Computed values

According to transition-state theory on rev-vdW-DF2//r2SCAN+rVV10, the reaction O-Zr(NEtMe)3* + H2 → O-ZrH(NEtMe)2* + HNEtMe (co-reactant's ligand exchange; following O-H* + Zr(NEtMe)4 → O-Zr(NEtMe)3* + HNEtMe; the grafted Zr is bonded to one O and one OH of the surface) on α-cristobalite SiO2(101) with 4.9 single silanols per nm² (1.63 nm² cell) (remark: r2SCAN+rVV10 missed its lab check on barriers; a barrierless path may exist; the products lie above the transition state) has a log10(r/s⁻¹) per free site from the gas at 1 Torr and 100 °C of -9.5, a log10(r/s⁻¹) per free site from the gas at 1 Torr and 200 °C of -6.7, a log10(r/s⁻¹) per free site from the gas at 1 Torr and 300 °C of -4.8 and a log10(r/s⁻¹) per free site from the gas at 1 Torr and 400 °C of -3.6.
According to transition-state theory on r2SCAN+rVV10, the etch step (*N)SiF3 + HF(g) → *NH + SiF4(g) (HF breaking the last Si-N back bond, with a neighbouring group of the surface as the proton's relay; once the site has reacted with 2 HF) on amorphous Si3N4 with 4.3 NH2 and 4.3 NH per nm² (at the Si that starts bonded to F at 1.57, F at 1.58, F at 1.59 and N at 1.68 Å, whose 1.68 Å bond breaks, 1.16 nm² cell) (remark: this method missed its lab check on barriers; a higher saddle may lie on the way; its edge-sharing tetrahedra may be unusually reactive; one patch of a glass that a learned potential made; one site of one small amorphous model; the reference surface relaxed to a lower form; the surface is metastable, as it has a lower form) has a log10(r/s⁻¹) for barrier crossing per vacant site from the gas at 1 Torr and 250 °C of 4.7, a log10(r/s⁻¹) for barrier crossing per vacant site from the gas at 1 Torr and 600 °C of 3.5, a log base 10 of the per-second reaction rate constant of the adsorbed species at 25 °C of 3.2, a log base 10 of the per-second reaction rate constant of the adsorbed species at 250 °C of 6.9 and a log base 10 of the per-second reaction rate constant of the adsorbed species at 600 °C of 8.8.
At the transition-state theory on r2SCAN+rVV10 level, the etch step Br2(g) → Br (held as an anion, near the surface but with no covalent bond to it) + Br (on a further Si and a further Si), with the surface's Si-Si parted (the first reaction of Br2 near the Si-Si back bond of (*Si)2(*SiH)SiBr) on hydrogen-passivated Si(100)-2×1 surface with one hydrogen atom on each dimer atom (A_cell = 1.18 nm²) (remark: this method missed its lab check on barriers; another bond may react more easily) shows a log10(r/s⁻¹) for barrier crossing per vacant site from the gas at 1 Torr and 25 °C of 0.6, a log10(r/s⁻¹) for barrier crossing per vacant site from the gas at 1 Torr and 250 °C of 1.0, a log10(r/s⁻¹) for barrier crossing per vacant site from the gas at 1 Torr and 600 °C of 1.4, a log base 10 of the per-second reaction rate constant of the adsorbed species at 25 °C of 5.5, a log base 10 of the per-second reaction rate constant of the adsorbed species at 250 °C of 8.2 and a log base 10 of the per-second reaction rate constant of the adsorbed species at 600 °C of 9.6.
At the transition-state theory on ωB97M-V//r2SCAN+rVV10 level, the reaction O-AlMeCl* + H2O → O-AlCl(OH)* + CH4 (co-reactant's ligand exchange; following O-H* + AlMe2Cl → O-AlMeCl* + CH4; the grafted Al is bonded to one O and one OH of the surface) on hydroxylated monoclinic HfO2(-111), with 2.3 terminal OH and 2.3 bridging OH per nm² (1.31 nm² cell) (remark: r2SCAN+rVV10 missed its lab check on barriers; a higher saddle may lie on the way; a lower path may exist; the barrier may be largely the molecule's release from another site) shows a log10(rate/s⁻¹) per free site from the gas at 1 Torr, 400 °C of -2.1, a log10[k(100 °C)/s⁻¹], starting from the adsorbed state of -12.3, a log10[k(200 °C)/s⁻¹], starting from the adsorbed state of -6.9, a log10[k(300 °C)/s⁻¹], starting from the adsorbed state of -3.5 and a log10[k(400 °C)/s⁻¹], starting from the adsorbed state of -1.0.
According to transition-state theory on rev-vdW-DF2//r2SCAN+rVV10, the etch step (*C)3Si• + PF5(g) → (*C)3SiF + PF4(g) (the dangling bond taking F from PF5) on 4H-SiC(0001):H (1 H per top Si) (A_cell = 0.98 nm²) (remark: r2SCAN+rVV10 missed its lab check on barriers; on the hexagonally stacked one of this polytype's two terraces; semilocal DFT tends to lower or remove radicals' barriers) has a log10(r/s⁻¹) for barrier crossing per vacant site from the gas at 1 Torr and 25 °C of -2.0, a log10(r/s⁻¹) for barrier crossing per vacant site from the gas at 1 Torr and 250 °C of 0.0, a log10(r/s⁻¹) for barrier crossing per vacant site from the gas at 1 Torr and 600 °C of 1.3, a log base 10 of the per-second reaction rate constant of the adsorbed species at 25 °C of 5.9 and a log base 10 of the per-second reaction rate constant of the adsorbed species at 250 °C of 8.8.
According to transition-state theory on r2SCAN+rVV10, the etch step (*Ge)(*GeH)2Ge• + CHF3(g) → (*Ge)(*GeH)2GeF + CHF2(g) (the dangling bond taking F from CHF3) on H-Ge(110) surface with each top Ge atom singly terminated (A_cell = 1.36 nm²) (remark: this method missed its lab check on barriers; semilocal DFT tends to lower or remove radicals' barriers) has a log10(r/s⁻¹) for barrier crossing per vacant site from the gas at 1 Torr and 25 °C of -17.2, a log10(r/s⁻¹) for barrier crossing per vacant site from the gas at 1 Torr and 250 °C of -8.5, a log10(r/s⁻¹) for barrier crossing per vacant site from the gas at 1 Torr and 600 °C of -3.6, a log base 10 of the per-second reaction rate constant of the adsorbed species at 25 °C of -9.3 and a log base 10 of the per-second reaction rate constant of the adsorbed species at 250 °C of 0.3.
According to transition-state theory on r2SCAN+rVV10, the etch step CF3I(g) → CF3 (on 1 In) + I (on 1 P) (CF3I breaking its C-I bond) on clean InP(110) slab (1.47 nm² slab cell) (remark: not checked against measurements) has a log10(rate/s⁻¹) per free site, from the gas at 1 Torr and 25 °C of -3.8, a log10(rate/s⁻¹) per free site, from the gas at 1 Torr and 250 °C of -1.5, a log10(rate/s⁻¹) per free site, from the gas at 1 Torr and 600 °C of -0.1, a log10 of the kinetic constant in s⁻¹ for the adsorbed molecule passing over the barrier at 25 °C of -2.9, a log10 of the kinetic constant in s⁻¹ for the adsorbed molecule passing over the barrier at 250 °C of 3.7 and a log10 of the kinetic constant in s⁻¹ for the adsorbed molecule passing over the barrier at 600 °C of 7.3.